Crystal & Space group & Case & Method & Remark & Configurational energy relative to the ordered P3m1 structure containing 33% unlike pairs [meV/atom] \\
\hline
GaAlN2 & P3m1 & P3m1 order with 50% unlike pairs & PBE & doubtful: it includes the strain energy of another functional's geometry & 0.573 \\
MgZn2O3 & P3m1 & P3m1 order with 17% unlike pairs & r2SCAN & - & 1.792 \\
Ga$_2$AlN$_3$ & P6$_3$mc & - & PBE & - & 0.000 \\
MgZnO$_2$ & P3m1 & ordering with P3m1 symmetry, 17% of pairs unlike & PBE+D3 & doubtful: it includes the strain energy of another functional's geometry & 2.151 \\